Within RPBE ΔSCF on r²SCAN+rVV10 geometries, a surface Ta atom (bonded to H and 10 Ta; level with the adsorbate-free surface's top heavy atom; one of 2 alike) beside the adsorbed product of the step NH3 → NH2* + H* (NH3 dissociates at a bond to H) on clean (110) surface of tantalum (θ = 0.81 nm⁻²) (remark: the product may have lower forms) is found to have an EB(Ta 4f7/2) (EF = 0, calibrated to one experimental line) of 21.92 eV and a Ta 4f7/2 core-level shift with respect to the substrate line of 0.35 eV.
Niobium at the tin position next to a tin vacancy defect (Nb_Sn–Vac_Sn) in cassiterite (SnO2) (charge -2, spin 1/2, about C1 symmetry, nucleus: Nb with 6 O at 1.80 to 2.17 Å, part of the defect, 5.02 Å from the atom with the most spin) was studied in r²SCAN on HSE06 geometries (remark: transition-metal guests' couplings missed their lab check; in a test radical the isotropic part was over 25% off the all-electron value), where its ⁹³Nb Fermi contact hyperfine coupling a_iso equals -0.07 MHz and its anisotropic hyperfine constant b of ⁹³Nb (A∥ = a + 2b) equals 0.15 MHz.
Within PBE0-D3(BJ)/SMD//B3LYP-D4 with no outer waters, the aqueous conversion of [Bi(C6H4O7)(H2O)3]⁻ (distorted pentagonal pyramidal, singlet, ligand bound by 1 alcohol O and 2 carboxyl O) to [Bi(C6H4O7)(H2O)2]⁻ (square pyramidal, singlet, ligand bound by 1 alcohol O and 2 carboxyl O) (balanced by liquid water; ligand, in any protonation state: citrate) (remark: not checked against measurements) is found to have a ΔG° at 25 °C of -11.6 kJ/mol.
Carbon at the oxygen position next to hydrogen at an interstitial site (C_O–H_i) in monoclinic Ga2O3 (O site type: 3 × Ga at mean 1.91 Å, spin polarization 0 μB at q = +3 and 1 μB at q = +2, metastable minimum used for q = +3) was studied in DD-r²SCAN (remark: it has rearranged away from the named sites; one charge is never the lowest (negative U)), where its total mass-weighted distortion ΔQ (+3/+2) equals 3.51 amu^½ Å and its ΔR_max between charge states +3 and +2 equals 0.31 Å.
Within r²SCAN+rVV10 on rev-vdW-DF2 geometries, an ordered monolayer of the carboxylic acid C12H22O2 (R-COOH → RCOO* + ½ H2, R = undec-10-enyl) on clean NiAl(110) surface (packing density 4.33 molecules/nm², 1 per supercell) (remark: this kind of calculation missed its lab check; such changes were mostly too negative) is found to have a work-function modification Δϕ due to the coating of -1.63 eV.
gaseous TiF4(SMe2) (name: (dimethyl sulfide)tetrafluorotitanium) was studied in binary-encounter-Bethe (BEB) theory on G0W0 levels//ωB97X-D3(BJ) (remark: not checked against measurements), where its total EI cross section (12 eV) equals 0.223 Å², its total EI cross section (15 eV) equals 0.942 Å², its total EI cross section (20 eV) equals 4.23 Å², its total EI cross section (30 eV) equals 9.72 Å², its total EI cross section (50 eV) equals 14.9 Å² and its total EI cross section (70 eV) equals 16.7 Å².
An O atom (bonded to 3 Zr at 2.04 to 2.23 Å; 2.0 Å from the defect's centre; 1.0 Å into the amorphous ZrO2 from the interface) at an O vacancy (charge +2; 1.8 Å into the amorphous ZrO2 from the interface) in a stack of a-ZrO2-coated a-Al2O3 was studied in HSE06 ΔSCF (remark: atoms' shifts narrowly missed their lab check; one small model of the interface; includes a wider rearrangement of the stack), where its EB − ⟨EB⟩ for O 1s (average taken inside the amorphous ZrO2 without the defect) equals 0.72 eV.
An ordered monolayer of the alkyne C10H18 (R-C≡CH → RCC* + ½ H2, R = octyl) on (111) face of bare rhodium was studied in BEEF-vdW on rev-vdW-DF2 geometries (remark: this kind of calculation missed its lab check), where its grafting density σ with minimum energy per molecule (σ = 4.02, 4.6 or 5.36) equals 5.36 molecules/nm².